Ba2PtZrO6 [Fm-3m] by r2SCAN meta-GGA => phonon cut-off frequency ν<sub>max</sub> 780 cm^-1, centroid of the phonon DOS 311 cm^-1, Debye temp. (from avg. phonon frequency) 596 K, width of the largest phonon bandgap 137 cm^-1, phonon zero-point energy E<sub>ZP</sub> 57.8 meV per atom, mass-specific isochoric heat capacity at 298 K 0.307 J/(g K)
chalcopyrite silver gallium ditelluride by r2SCAN+rVV10 (remark: without LO-TO splitting) => highest optical phonon frequency at Γ 205 cm^-1
CaTi<sub>4</sub>(AsO<sub>4</sub>)<sub>6</sub> [R-3, No. 148], 300 K by r2SCAN meta-GGA => ω at 50% κ<sub>ph</sub> accumulation 59 cm^-1, ω at 90% κ<sub>ph</sub> accumulation 262 cm^-1
corundum-type Co<sub>4</sub>Nb<sub>2</sub>O<sub>9</sub> by r2SCAN+U and HSE06 => ε<sub>∞</sub> 4.83, ionic permittivity 13.3, optical index n 2.20, optical anisotropy Δn 0.089, normal-incidence reflectivity from ε<sub>∞</sub> 0.140, optical polarizability 21.9 Å³ per formula unit
Gd<sub>3</sub>Y<sub>13</sub>O<sub>24</sub> [C2, No. 5] by r2SCAN and HSE06 (remark: signs depend on the cell's orientation) => e<sub>14</sub> component of the piezoelectric stress tensor 0.00 C/m², e<sub>16</sub> component of the piezoelectric stress tensor -0.01 C/m², e<sub>21</sub> component of the piezoelectric stress tensor -0.02 C/m², e<sub>22</sub> component of the piezoelectric stress tensor -0.02 C/m², e<sub>23</sub> component of the piezoelectric stress tensor -0.01 C/m², e<sub>25</sub> component of the piezoelectric stress tensor 0.00 C/m²
Y2NiPdO6 [P21/c], at 300 K by r2SCAN+U => a-axis lattice thermal conductivity of a single 100 nm grain 3.7 W/m-K, grain-interior phonon thermal conductivity parallel to b at 100 nm grain size 4.2 W/m-K, κ<sub>L</sub> ∥ c (within one 100 nm grain) 3.6 W/m-K
BaRhSbO<sub>6</sub> [P312, No. 149] by r2SCAN meta-GGA => per-axis rms displacement of Ba atoms from equilibrium at 0 K 0.040 Å, per-axis rms displacement of Rh atoms from equilibrium at 0 K 0.032 Å, per-axis rms displacement of Sb atoms from equilibrium at 0 K 0.033 Å, per-axis rms displacement of O atoms from equilibrium at 0 K 0.058 Å
Ag3VO4 [C2/c], holes by HSE06 with spin–orbit coupling => Seebeck coefficient at 600 K and a carrier concentration of 1e+18 cm⁻³ 697 uV/K, Seebeck coefficient at 600 K and a carrier concentration of 1e+19 cm⁻³ 499 uV/K, Seebeck coefficient at 600 K and a carrier concentration of 1e+20 cm⁻³ 303 uV/K, Seebeck coefficient at 600 K and a carrier concentration of 1e+21 cm⁻³ 122 uV/K
Rb<sub>3</sub>I<sub>2</sub>Cl [P-3m1, No. 164] by r2SCAN+rVV10 => per-axis rms displacement of Rb atoms from equilibrium at 0 K 0.058 Å, per-axis rms displacement of I atoms from equilibrium at 0 K 0.053 Å, per-axis rms displacement of Cl atoms from equilibrium at 0 K 0.071 Å
PbFCl-type praseodymium oxide chloride, 300 K by r2SCAN meta-GGA => 50% thermal conductivity accumulation frequency at 100 nm grain size 101 cm^-1, 90% thermal conductivity accumulation frequency at 100 nm grain size 403 cm^-1
A-site-ordered perovskite calcium copper ruthenate by r2SCAN meta-GGA => dω/dP of the highest-frequency phonon 4.8 cm-1/GPa, Gruneisen parameter of the highest phonon mode 1.87, γ<sub>min</sub> for phonon modes with ω ≥ 50 cm-1 -0.79, elastic bulk modulus 237 GPa
Cu<sub>2</sub>MoSe<sub>4</sub> [I-42m, No. 121], 300 K by r2SCAN+rVV10 => median speed of the phonons responsible for heat conduction along the easiest heat-flow direction 1.6 km s⁻¹, median relaxation time of heat-carrying phonons along the highest-κ direction 20 ps